DFT results

Formula, Space group, System, Functional, Remark, Result
beta-InSe, -, "As(Se) defect, 1 in 16", PBE+D3(BJ), doubtful, total spin moment per cell 0.214 Bohr magnetons; largest local magnetic moment (spin contribution) 0.031 Bohr magnetons
trigonal Pb3Se2Te, P-3m1, "Ga(Pb) defect (next to 3 Se and 3 Te), under -1.5% of biaxial strain in the (0001) plane ({111} on the underlying cubic axes), 16.7% Ga", DFT-r2SCAN, doubtful, total spin moment per cell 0.463 Bohr magnetons; largest local magnetic moment (spin contribution) 0.084 Bohr magnetons
tetragonal ordered Sc0.8In0.2N, I4/mmm, "Zn(In) defect, 1 in 5", DFT-PBE, doubtful, total spin moment per cell 0.479 Bohr magnetons; largest local magnetic moment (spin contribution) 0.065 Bohr magnetons
rhombohedral NaBiAsBr, R3m, "V(As)[0] defect, 28-atom cell", r2SCAN+D3(BJ), -, total spin moment per cell 0.999 Bohr magnetons; largest local magnetic moment (spin contribution) 0.141 Bohr magnetons
tetragonal ordered Ge0.5Si2.5N4, I-4, "V(Si)[0] defect (site 1 of 2), 28-atom cell", DFT-r2SCAN, -, total spin moment per cell 4 Bohr magnetons; largest local magnetic moment (spin contribution) 0.543 Bohr magnetons
trigonal ZrSnS2Se2, P3m1, "Ga(Sn) defect, 1 in 4", r2SCAN+D3(BJ), doubtful, total spin moment per cell 0.068 Bohr magnetons; largest local magnetic moment (spin contribution) 0.012 Bohr magnetons
monoclinic TiSiN2O, Cc, "V(Ti)[0] defect, 40-atom cell", DFT-PBEsol, doubtful, total spin moment per cell 2 Bohr magnetons
trigonal HfSn2S5Se, P3m1, "Sb(S) defect (site 1 of 5), 5% Sb", optB86b-vdW, "doubtful: the moment doesn't fit the electron count, so bands are partly filled on this k-mesh", total spin moment per cell 0.556 Bohr magnetons; largest local magnetic moment (spin contribution) 0.111 Bohr magnetons
rhombohedral ordered In0.5Ga0.5Se0.5Te0.5, R3m, "Te(In)[0] defect, under +1% of biaxial strain in the (0001) plane (on the ordered crystal's own axes), 28-atom cell", DFT (LDA), doubtful, total spin moment per cell 0.185 Bohr magnetons; largest local magnetic moment (spin contribution) 0.056 Bohr magnetons
CeNiAs, P63/mmc, "neutral Ce vacancy, 24-atom cell", DFT-PBE, -, total spin moment per cell 3.719 Bohr magnetons; largest local magnetic moment (spin contribution) 0.495 Bohr magnetons
ZrTi3O8, C222, "neutral O vacancy (site 3 of 3), 36-atom cell", optB88-vdW, "doubtful: the moment doesn't fit the electron count, so bands are partly filled on this k-mesh", total spin moment per cell 1.35 Bohr magnetons; largest local magnetic moment (spin contribution) 0.305 Bohr magnetons
trigonal ordered HfS1.6Se0.4, P-3m1, "I(Se) defect, 1 in 6", DFT-PBE, doubtful, total spin moment per cell 0.000 Bohr magnetons; largest local magnetic moment (spin contribution) 0.000 Bohr magnetons
trigonal InSb, P3m1, "In(Sb)[0] defect, 36-atom cell", DFT-PBE, doubtful, total spin moment per cell 0.232 Bohr magnetons; largest local magnetic moment (spin contribution) 0.018 Bohr magnetons
tetragonal ordered In0.125Ga0.75Al0.125N, P-42m, "V(Ga)[0] defect (site 1 of 3), 32-atom cell", DFT-PBEsol, -, total spin moment per cell 3 Bohr magnetons; largest local magnetic moment (spin contribution) 0.243 Bohr magnetons
rhombohedral CaZn3O4, R3m, "F(O) defect (site 2 of 4), 25% F", HSE06+D3(BJ), doubtful, total spin moment per cell 0.360 Bohr magnetons; largest local magnetic moment (spin contribution) 0.042 Bohr magnetons
trigonal ordered Cd0.5Zn0.5O, P3m1, "Ag(Cd) defect (site 2 of 2), 1 in 8", DFT-r2SCAN, -, total spin moment per cell 1.062 Bohr magnetons; largest local magnetic moment (spin contribution) 0.311 Bohr magnetons
Co2CuAg, P-6m2, "Au substituting for Co (next to 6 Co and 6 Cu), 25% Au", PBE+rVV10L, doubtful, total spin moment per cell 4.95 Bohr magnetons
trigonal TiSiC2, P3m1, "N(C) defect (site 3 of 6), 4.17% N", DFT-PBEsol, doubtful, total spin moment per cell 0.087 Bohr magnetons; largest local magnetic moment (spin contribution) 0.010 Bohr magnetons
monoclinic ordered Ge0.25Si0.75O2, C2, "Cu(i)[0] defect, 24-atom cell", DFT-PBEsol, -, total spin moment per cell 1 Bohr magnetons; largest local magnetic moment (spin contribution) 0.293 Bohr magnetons
cubic Ba2ZnTeO6, Fm-3m, "Au(Zn) defect, 1 in 4", DFT-PBE, doubtful, total spin moment per cell 1.074 Bohr magnetons; largest local magnetic moment (spin contribution) 0.462 Bohr magnetons
TiMoS3Te, P3m1, "neutral S vacancy (site 1 of 3), 24-atom cell", DFT-r2SCAN, doubtful, total spin moment per cell 0.000 Bohr magnetons
trigonal ordered Ga0.5Al0.5N, P3m1, "V(Al)[0] defect, 36-atom cell", DFT-PBE, doubtful, total spin moment per cell 3 Bohr magnetons
BaS, I4/mmm, "Sb substituting for S, under +1% of biaxial strain in the (001) plane, 12.5% Sb", PBE+D3(BJ), -, total spin moment per cell 0.930 Bohr magnetons; largest local magnetic moment (spin contribution) 0.253 Bohr magnetons
trigonal ordered AlSe0.25S0.75, P3m1, "Cd(Al) defect (site 1 of 4), 1 in 16", PBE+D3(BJ), "doubtful: the moment doesn't fit the electron count, so bands are partly filled on this k-mesh", total spin moment per cell 0.780 Bohr magnetons; largest local magnetic moment (spin contribution) 0.039 Bohr magnetons